| Crystal | Space group | Method | Result |
|---|---|---|---|
| RbHgSnTe3 | Cmcm | r²SCAN+rVV10 | quadrupole asymmetry parameter for rubidium 0.03; electric field gradient V_zz at Hg -12.4 ×10²¹ V/m²; quadrupole asymmetry parameter for mercury 0.65 |
| Mn2Ir5GeB2 | P4/mbm | r2SCAN | quadrupole asymmetry parameter for boron 0.60; frequency of the uppermost B NQR line 0.135 MHz |